First-principles data

compound  space group  system  method  remark  result
ZrWMo4N6 (zirconium tungsten molybdenum nitride)  P3m1, No. 156  under uniaxial strain of +3% in the [1-100] direction, other dimensions fixed  r2SCAN  -  nearest-neighbor distance averaged over all atoms 2.192 angstrom; smallest first-neighbour distance of nitrogen 2.171 angstrom; longest N–X distance (X = first-shell neighbor) 2.326 angstrom
RhCuAl2  Fm-3m  +3.38% shear strain between [001] and [110]  PBE  -  nearest-neighbor distance averaged over all atoms 2.554 angstrom; smallest first-neighbour distance of aluminum 2.552 angstrom; longest Al–X distance (X = first-shell neighbor) 2.646 angstrom
Hf3VSe8 (hafnium vanadium selenide)  -  two-dimensional structure, ε_biax = +1.6% in plane  PBEsol  doubtful  nearest-neighbor distance averaged over all atoms 2.581 angstrom; thickness between the outermost atoms 3.204 angstrom; smallest first-neighbour distance of vanadium 2.532 angstrom; longest V–X distance (X = first-shell neighbor) 2.532 angstrom
TaRuIrCo  Pmmm  -1.5% biaxial strain in the (100) plane, other dimensions held  r2SCAN  -  nearest-neighbor distance averaged over all atoms 2.656 angstrom; smallest first-neighbour distance of iridium 2.656 angstrom; longest Ir–X distance (X = first-shell neighbor) 2.674 angstrom
Mo2F5  C2/c  on the lattice of Cr2F5  LDA  -  nearest-neighbor distance averaged over all atoms 1.999 angstrom; d_avg (Mo site to first-shell neighbours) 2.034 angstrom
CuZr  Cm  +2.4% uniaxial strain along [100], other dimensions held  PBEsol  -  nearest-neighbor distance averaged over all atoms 2.624 angstrom; smallest first-neighbour distance of zirconium 2.694 angstrom; longest Zr–X distance (X = first-shell neighbor) 3.356 angstrom
AlN  P63mc  on the lattice of NbN  PBE  -  nearest-neighbor distance averaged over all atoms 1.903 angstrom; mean distance d_avg of the 4 nearest atoms from the Al site 2.057 angstrom
beta-Si3N4  -  [1-100], [11-20] shear strain component = +3%  PBE  -  nearest-neighbor distance averaged over all atoms 1.743 angstrom; smallest first-neighbour distance of nitrogen 1.738 angstrom; longest N–X distance (X = first-shell neighbor) 1.754 angstrom
VMn3O8 (vanadium manganese oxide)  R-3m, No. 166  under uniaxial strain of +2.25% in the [11-20] direction, other dimensions fixed  PBE+D3(BJ)  -  nearest-neighbor distance averaged over all atoms 1.918 angstrom; smallest first-neighbour distance of vanadium 1.921 angstrom; longest V–X distance (X = first-shell neighbor) 1.944 angstrom
NbFe6Ge6 (niobium iron germanide)  P6/mmm, No. 191  [1-100], [0001] shear strain component = +3%  PBE  -  nearest-neighbor distance averaged over all atoms 2.498 angstrom; smallest first-neighbour distance of niobium 2.730 angstrom; longest Nb–X distance (X = first-shell neighbor) 3.275 angstrom
Sr3HfSnO7 (strontium hafnium tin oxide)  I4mm, No. 107  (001) biaxial strain, ε_∥ = +2.25%, ε_⊥ = 0  PBEsol  -  nearest-neighbor distance averaged over all atoms 2.186 angstrom; smallest first-neighbour distance of strontium 2.399 angstrom; longest Sr–X distance (X = first-shell neighbor) 2.952 angstrom
Ni3Sn2Sb2 (nickel tin antimonide)  C2/m, No. 12  [010], [100] shear strain component = +1.5%  PBEsol  -  nearest-neighbor distance averaged over all atoms 2.571 angstrom; smallest first-neighbour distance of nickel 2.523 angstrom; longest Ni–X distance (X = first-shell neighbor) 2.772 angstrom
CdZnTe2 (cadmium zinc telluride)  P-4m2, No. 115  (110) biaxial strain, ε_∥ = +2.4%, ε_⊥ = 0  PBEsol  -  nearest-neighbor distance averaged over all atoms 2.727 angstrom; smallest first-neighbour distance of cadmium 2.837 angstrom; longest Cd–X distance (X = first-shell neighbor) 2.837 angstrom
Ba3HfZr2O9  Cmmm  +1.2% shear strain between [100] and [001]  PBEsol  -  nearest-neighbor distance averaged over all atoms 2.257 angstrom; smallest first-neighbour distance of hafnium 2.079 angstrom; longest Hf–X distance (X = first-shell neighbor) 2.088 angstrom
Li9Ge4 (lithium germanide)  P63/mmc, No. 194  [1-100], [11-20] shear strain component = +1.12%  PBE  -  nearest-neighbor distance averaged over all atoms 2.605 angstrom; smallest first-neighbour distance of germanium 2.417 angstrom; longest Ge–X distance (X = first-shell neighbor) 3.195 angstrom
KNaPdF4 (potassium sodium palladium fluoride)  Fmm2, No. 42  in the KNaNiF4 lattice  PBE  -  nearest-neighbor distance averaged over all atoms 2.136 angstrom; mean distance d_avg of the 6 nearest atoms from the Pd site 2.069 angstrom
CrI3 (chromium iodide)  -  two-dimensional structure  PBEsol  -  nearest-neighbor distance averaged over all atoms 2.690 angstrom; thickness between the outermost atoms 3.082 angstrom; unit cell dimension a 6.821 angstrom; mean distance d_avg of the 2 nearest atoms from the I site 2.690 angstrom
SnSiO4  I-4, No. 82  (110) biaxial strain, ε_∥ = +1%, ε_⊥ = 0  PBEsol  -  nearest-neighbor distance averaged over all atoms 1.686 angstrom; smallest first-neighbour distance of oxygen 1.635 angstrom; longest O–X distance (X = first-shell neighbor) 1.636 angstrom
MgTiGeO5  Amm2, No. 38  (010) biaxial strain, ε_∥ = +2.4%, ε_⊥ = 0  PBEsol  -  nearest-neighbor distance averaged over all atoms 1.907 angstrom; smallest first-neighbour distance of magnesium 2.001 angstrom; longest Mg–X distance (X = first-shell neighbor) 2.312 angstrom
Cd4SiS6  Cc, No. 9  [010], [001] shear strain component = +3%  PBEsol  -  nearest-neighbor distance averaged over all atoms 2.340 angstrom; smallest first-neighbour distance of silicon 2.111 angstrom; longest Si–X distance (X = first-shell neighbor) 2.143 angstrom
GeSiCSn  R3m, No. 160  (0001) biaxial strain, ε_∥ = -3%, ε_⊥ = 0  PBE  -  nearest-neighbor distance averaged over all atoms 2.082 angstrom; smallest first-neighbour distance of silicon 1.890 angstrom; longest Si–X distance (X = first-shell neighbor) 1.890 angstrom
CaSc2Ge2 (calcium scandium germanide)  P4mm, No. 99  in the CaSc2Si2 lattice  PBEsol  -  nearest-neighbor distance averaged over all atoms 2.672 angstrom; d_avg (Ge site to first-shell neighbours) 2.697 angstrom
BaCd2PAs  P4mm, No. 99  in the BaCa2PAs lattice  PBE  -  nearest-neighbor distance averaged over all atoms 2.921 angstrom; mean distance d_avg of the 4 nearest atoms from the Cd site 2.874 angstrom
MgCd2ZnO4 (magnesium cadmium zinc oxide)  Pm, No. 6  (001) biaxial strain, ε_∥ = +3.6%, ε_⊥ = 0  PBEsol  -  nearest-neighbor distance averaged over all atoms 2.060 angstrom; smallest first-neighbour distance of oxygen 1.992 angstrom; longest O–X distance (X = first-shell neighbor) 2.255 angstrom